{"compound": "a-InGaZnO4 at a low density of 5.53 g/cm³", "system": "O atom (bonded to 1 In, 2 Ga and 1 Zn; 3.11 Å from the defect) at interstitial H (charge -1; as H on metal; nearest metals Zn at 1.7 Å, Zn at 1.9 Å, Zn at 2.1 Å, Ga at 2.7 Å and Zn at 2.7 Å)", "method": "DFT (r2SCAN)", "remark": "such values missed their lab check; a learned potential made the glass; usually not the lowest form at this charge", "nuclear quadrupole coupling constant C_Q of ¹⁷O [MHz]": -1.95, "η_Q": 0.05}